Calculated properties

compound  space group  case  experiment  functional  remark  result
Sc2Hf2Zr  R-3m  (10-11) facet, 8.2 Å film  -  r2SCAN meta-GGA  -  mean nearest-neighbour distance 3.053 Å; slab thickness d between the centres of the outermost atoms 7.314 Å; minimum nearest-neighbour distance 3.001 Å
Mg2Hg2TeSe3  Pm  -  -  PET-OMAD-S (machine-learned potential)  -  cell volume per atom 29.0 Å³/atom
SrMnGa2Ge  P2/m  -  -  r2SCAN+rVV10  -  electronic density of states near the Fermi level (within about 0.4 eV) 0.405 states/eV per atom; degree of spin polarisation around E_F 16.16 %; maximum local spin moment 2.201 Bohr magnetons
Ca2Au3Zn6  P-62m  (10-10) facet, 19.8 Å film  -  r2SCAN+SOC  doubtful: it includes the strain energy of another functional's geometry  surface energy 1.02 J/m2
Sn2Ge6SeTe7  P1  Bi_Te (site 3 of 7), 1 in 14  -  HSE06 hybrid DFT  -  calculated widest band gap in the vicinity of the Fermi level 0.404 eV; calculated HOMO-LUMO energy gap ΔE_HL 0.000 eV
TiAl3-type VPd3  -  (100) facet, 7.6 Å film  -  r2SCAN meta-GGA  not the ground state  electronic density of states near the Fermi level (within about 0.2 eV) 0.727 states/eV per atom; degree of spin polarisation around E_F 35.35 %; maximum local spin moment 1.873 Bohr magnetons
HfZr2SnSe8  P-3m1  Nb_Hf, 1 in 4  -  optB88-vdW  doubtful  M_tot per cell 1 Bohr magnetons
RbLiSnCl6  P312  (11-20) facet, 13.0 Å film  -  r2SCAN+D3(BJ)  -  CBM depth below vacuum 4.93 eV
GaGeSb  R-3m  Ga_Sb⁰, 24-atom cell, from the pure elements  -  PET-OMat-S (machine-learned potential)  -  defect formation energy 0.86 eV
AuAg2Sn  P4/mmm  Ag_Au⁰, 32-atom cell  -  r2SCAN+rVV10+SOC  -  electronic density of states near the Fermi level (within about 0.4 eV) 0.294 states/eV per atom
CoTi2S4  C2/m  (010) surface, 6.6 Å film  -  vdW-DF3-opt1  -  calculated band gap E_g 0.00 eV
Ge2O3  -  atomically thin sheet  -  r2SCAN meta-GGA  -  IP 6.26 eV
Mg2Sn2PAs3  C2  N_P, 1 in 4  -  r2SCAN meta-GGA  -  substitution energy 0.78 eV
Co4PdAl5  P4/mmm  (110) facet, 7.9 Å film  -  r2SCAN meta-GGA  -  electron work function 4.89 eV
C14 TiCr2  P63/mmc  -  -  r2SCAN meta-GGA  -  electronic density of states near the Fermi level (within about 0.4 eV) 0.672 states/eV per atom
WMo3Se7Te  Pm  V_Mo⁰ (next to 6 Se), 24-atom cell  -  r2SCAN+D3(BJ)  -  average outward breathing displacement of the defect's nearest neighbours 0.015 Å; maximum host-atom displacement 0.442 Å
Ga3SeS2  -  Cd_Ga (site 4 of 6) in a sheet, 1 in 18  -  HSE12s  -  calculated widest band gap in the vicinity of the Fermi level 1.786 eV; calculated HOMO-LUMO energy gap ΔE_HL 0.936 eV; M_tot per cell 1 Bohr magnetons; maximum local spin moment 0.182 Bohr magnetons
Al2Te2ClI  Cm  V_Cl⁰, 36-atom cell  -  r2SCAN+D3(BJ)  -  M_tot per cell 1 Bohr magnetons; maximum local spin moment 0.349 Bohr magnetons
ScHfRh6  P4/mmm  -  -  r2SCAN meta-GGA  -  electronic density of states near the Fermi level (within about 0.4 eV) 0.879 states/eV per atom
BaCu4O4  P4/nbm  Sr_Ba, 1 in 4  -  HSE06 hybrid DFT  -  M_tot per cell 8 Bohr magnetons; maximum local spin moment 0.464 Bohr magnetons
Ta8Nb  I4/mmm  (110) facet, 7.0 Å film  -  mBEEF  -  electronic density of states near the Fermi level (within about 0.2 eV) 1.431 states/eV per atom
orthorhombic beryllium silicon nitride  Pna21  Sn_Si, 1 in 8  -  DD-r2SCANH  -  calculated widest band gap in the vicinity of the Fermi level 7.203 eV; calculated HOMO-LUMO energy gap ΔE_HL 7.203 eV
Zr2TiGeO8  Cmmm  -  -  HSE06 hybrid DFT  -  cell volume per atom 11.3 Å³/atom
Ba2AgCu  P-1  neutral Ag vacancy, 32-atom cell, from the pure elements  -  PET-OMat-S (machine-learned potential)  -  defect formation energy 0.78 eV
Y3InN2  P63/mmc  -  -  HSE06 hybrid DFT  -  electronic density of states near the Fermi level (within about 0.4 eV) 0.282 states/eV per atom
V8Mo  I4/mmm  -  -  HISS  -  electronic density of states near the Fermi level (within about 0.2 eV) 1.079 states/eV per atom
CaCdV2O7  C2  -  -  r2SCAN meta-GGA  -  cell volume per atom 14.4 Å³/atom
B2AsP  P-4m2  -  -  r2SCAN meta-GGA  -  calculated widest band gap in the vicinity of the Fermi level 1.292 eV; calculated HOMO-LUMO energy gap ΔE_HL 1.292 eV
AcTlI  -  neutral I vacancy in a sheet, 24-atom cell  -  HISS  doubtful  IP 3.75 eV
In4GaTe4Se  Imm2  -  -  BEEF-vdW  doubtful: it includes the strain energy of another functional's geometry  formation energy from the elements -0.26 eV/atom
TiNbWRu  Pmmm  neutral Ti-on-Nb antisite, 32-atom cell  -  DFT (PBEsol)  -  electronic density of states near the Fermi level (within about 0.4 eV) 0.632 states/eV per atom
cuprite copper(I) oxide  -  (311) facet, 6.4 Å film  Cu2O (Pn-3m): ionisation energy 5.15 eV (photoemission threshold)  r2SCAN meta-GGA  -  IP 4.79 eV